DFT results

With GGA-PBEsol, we obtain for Ni9AuSb2 in P4/mmm a density of states within about 0.4 eV of the Fermi energy of 1.171 states/eV per atom, a spin polarization ratio near the Fermi energy of -4.43 % and a maximum local spin moment of 0.133 μ_B.

Calculations on MgPt2Al in P4/mmm (uniaxial strain ∥ [001]: -0.5%) with LAK yield a density of states within about 0.2 eV of the Fermi energy of 0.270 states/eV per atom and an average band velocity magnitude at EF of 7.628 10⁵ m/s.

With r²SCAN, we obtain for NaLiZnO2 in P3m1 (-3.6% uniaxial strain along [0001]) an atomic volume of 10.5 Å^3/atom.

Calculations on C20H8N2S4 in P21/c (P = 0.5 GPa) with r2SCAN+D3(BJ) yield a calculated band gap of 2.01 eV.

With HSE06, we obtain for SrY2S3 in P-3m1 (initial space group P-3m1, form 1) a density of states within about 0.4 eV of the Fermi energy of 0.291 states/eV per atom.

With WC, we obtain for cubic perovskite SnTiO3 (starting from the Pm-3m structure) an atomic volume of 11.9 Å^3/atom.

With HSE06, we obtain for OsAsP in P2/m an atomic volume of 15.7 Å^3/atom.

Calculations on yttrium(III) sulfide (Y2S3) in Fddd (+1% biaxial strain parallel to (001)) with r²SCAN yield a maximum first-shell Y–neighbour separation r_max of 2.808 angstrom and a strain perpendicular to the (001) plane of -0.564 %.

With GGA-PBEsol, we obtain for Ca4HfZr3S12 in Pm an atomic volume of 20.9 Å^3/atom.

Calculations on Zr4Ir4FeCoNi2Al4 in I-42m (+4.5% biaxial strain parallel to (001)) with GGA-PBEsol (remark: doubtful) yield a maximum local spin moment of 0.877 μ_B.

With LAK, we obtain for ScBi2FeO6 in R-3 (lattice fixed to that of TiBi2FeO6) a maximum local spin moment of 4.142 μ_B.

With GGA-PBEsol, we obtain for Ta2MnCuPt12 in I4/mmm (-0.5% biaxial strain in the (001) plane) an atomic volume of 14.8 Å^3/atom.

Calculations on InAlNSb in Pmc21 with PET-OMAD-S (machine-learned potential) (remark: without LO-TO splitting) yield a highest phonon wavenumber at q = 0 (without LO–TO splitting) of 748 cm⁻¹.

With r²SCAN, we obtain for Zn2Hg2SSe3 in P-421m an atomic volume of 25.1 Å^3/atom.

With PET-OMAD-S (machine-learned potential), we obtain for Sn3Ge7Si2 in Cm an atomic volume of 24.9 Å^3/atom.

Calculations on Ir2Pt3 in R-3m with TM yield a formation energy from the elements of 0.01 eV/atom.

Calculations on TaRh in Pm-3m with PBEsol+SOC yield a density of states within about 0.2 eV of the Fermi energy of 1.428 states/eV per atom.

With GGA-PBEsol, we obtain for Sn4SO7 in R3 a calculated lowest direct bandgap of 0.445 eV.

With PET-OMat-S (machine-learned potential), we obtain for HfTiTe4 in P2/m (remark: doubtful: it includes the strain energy of another functional's geometry) a formation energy from the elements of -0.75 eV/atom.

With HSE06, we obtain for NbMnNi2 in I4/mmm (spin spiral with a rotation angle of 120°) a calculated band gap of 0.00 eV.

With GGA-PBEsol, we obtain for mercuric telluride (HgTe) in P3221 (uniaxial strain ∥ [0001]: -2.4%) a strong-absorption edge at α = 10 × 10⁴ cm⁻¹ of 1.452 eV, an optical reflectivity at a wavelength of 589 nm of 56.76 %, a refractive index at a wavelength of 589 nm of 4.332, an extinction coefficient κ (λ = 589 nm) of 3.412, a refractive index at a wavelength of 193 nm of 1.173 and an extinction coefficient κ (λ = 193 nm) of 1.777. Measurements on unstrained HgTe (F-43m) find a refractive index of 3.7.

With r²SCAN, we obtain for NbMo6 in R-3m (+2.4% biaxial strain parallel to (0001)) a strain perpendicular to the (0001) plane of -2.152 %.

Calculations on Fe3CoSi4 in R3 (+3.6% biaxial strain parallel to (0001)) with r²SCAN (remark: doubtful) yield an energy relative to the unstrained structure of 35.65 meV atom⁻¹ and a mean in-plane stress σ∥ (positive = tensile) of 13.61 GPa.

With PET-MAD-S 1.6 (machine-learned potential), we obtain for Pd4Ag2MgZn in P4/mmm a formation energy from the elements of -0.41 eV/atom.

With r²SCAN, we obtain for MnCo2Pb in Fm-3m a mass per unit volume of 11.22 g/cm³, an avg. NN distance rNN of 2.634 angstrom, a cell parameter a of 6.083 angstrom and an average Pb-site bond length (8 nearest neighbors) of 2.634 angstrom.

With GGA-PBEsol, we obtain for HfTa3N4 in C2/m (lattice fixed to that of HfMo3N4) a density of states within about 0.2 eV of the Fermi energy of 0.302 states/eV per atom.

Calculations on LaSH in P-6m2 (P = 12 GPa) with HSE06 yield an atomic volume of 16.2 Å^3/atom.

Calculations on GaAl7P2As6 in Pm with HSE06 yield a calculated band gap of 2.09 eV.

Calculations on Nb3Pt5 in P4/mmm with GGA-PBEsol yield a formation energy from the elements of -0.63 eV/atom.

With PBEsol+DMFT, we obtain for MnAg2 in C2/m (+0.5% biaxial strain parallel to (010)) a maximum dynamically screened moment of a d shell in the paramagnetic state of 3.793 μ_B and a largest unscreened (instantaneous) d-shell local moment of 3.873 μ_B.

Calculations on selenium(IV) oxide (SeO2) in P212121 (applied [100]–[001] shear of +2.4%) with rev-vdW-DF2 yield an energy relative to the unstrained structure of 0.462 meV atom⁻¹ and a shear stress of 0.420 GPa.

Calculations on Al5InP2As4 in P3m1 (+2% uniaxial strain along [1-100]) with HSE06 yield an electron band mass of 0.33 m₀.